Simulation summary

formula  symmetry  case  theory  remark  result
short-circuited Ru(0001)/Hf0.5Zr0.5O2(111)/Ru(0001) capacitor with a polar Pca2_1 film  -  6 cation planes thick, ordered alloy, hcp Ru strained to fit the film, abrupt single-domain model, polarization counted from cubic fluorite, with V in place of all the outermost cations and 1/2 O added for each outermost cation at its top interface, polarized away from the top interface  PBEsol with a finer k-mesh on r2SCAN+rVV10 geometries  the same calculation in HSE06 missed its lab check; sensitive to spin  n-type SBH (polarization away from the interface) 1.79 eV; n-type SBH (polarization into the interface) 1.78 eV; depth of the valence-band maximum below the electrode Fermi level (P away from the interface) 2.18 eV; hole Schottky barrier height with polarization pointing toward the interface 2.19 eV
α-Al2O3  R-3c  Tc-for-Al substitution (Tc_Al), charge +3, spin 1/2, about C1 symmetry, nucleus: O with 1 Tc at 1.85 Å and 3 Al at 1.93 to 2.13 Å, 1.85 Å from the atom with the most spin  HSE06  -  ¹⁷O principal hyperfine coupling constant (smallest in magnitude) 10.6 MHz; ¹⁷O A-tensor eigenvalue of intermediate magnitude 14.8 MHz; ¹⁷O A-tensor eigenvalue of largest magnitude -44.8 MHz; A_iso^core(¹⁷O) 13.4 MHz
hafnium zirconium oxide (HfZrO4)  Pc  vacancy–H complex (V_O–H_i), O site, 2 Hf + 1 Zr neighbours at a mean 2.11 Å, net moment 1 μB at charge +2 and 0 μB at charge +1, metastable form at charge +1  HISS  one charge is never the lowest (negative U); the pair isn't bound at some charges; the host also self-traps holes; such values missed their lab check  0 K emission peak width (FWHM) for capture of a VBM hole by the +1 charge state 0.50 eV
vitreous SnO2  -  one N2 molecule, most stable site in a single supercell, center 2.63 Å from the nearest unperturbed host atom, shortest guest–host distance d(N–O) = 2.61 Å  rev-vdW-DF2 on r2SCAN+rVV10 geometries  not checked against measurements; a learned potential made the glass; for the intact gas, which may also react with the glass  solution energy (relative to the free gas, negative if bound) 0.11 eV